DFT results

According to r²SCAN, Co₂VSc₂ (C2/c) has a product of resistivity and electron mean free path along the least favourable axis of 32.4 ×10⁻¹⁶ Ω m² and a degree of spin polarization of the current of -15 %.

At the r²SCAN level, ScRuIn2 (Cmcm) shows an ε_2 at 0.5 eV excluding the intraband (Drude) term of 26, an ε_2 at 0.75 eV excluding the intraband (Drude) term of 29, an ε_2 at 1 eV excluding the intraband (Drude) term of 22, an ε_2 at 1.25 eV excluding the intraband (Drude) term of 20, an ε_2 at 1.5 eV excluding the intraband (Drude) term of 25 and an ε_2 at 2 eV excluding the intraband (Drude) term of 22.